Q: What does DD-PBE0 on HSE06 geometries give for a Mg<sub>Si</sub>-F<sub>i</sub> pair in low quartz (SiO<sub>2</sub>) (charge -2, spin 1/2, about C1 symmetry, nucleus: O with 1 Si at 1.67 Å and 1 Mg at 2.19 Å, part of the defect and with the most spin)?
A: The isotropic ¹⁷O hyperfine coupling a is -55.9 MHz, the axial ¹⁷O hyperfine coupling b (A∥ = a + 2b) is -137 MHz, the quadrupole coupling eQVzz/h of ¹⁷O is -14.2 MHz and the net spin on the atom (in its Voronoi cell) is 0.887 electrons.

Q: What does r2SCAN+rVV10 give for polar orthorhombic (Pca21) HfO2 with Y on 6.25% of the cation sites and Ta on 6.25% of the cation sites ((001) film at 0% biaxial strain, one quasi-random Hf28Y2Ta2O64 cell, single domain, axis 1 the long one and 3 along the polarization as counted from fluorite) (remark: not checked against measurements)?
A: The piezoelectric constant d33,f of a clamped film (along its normal) is -3.64 pm/V.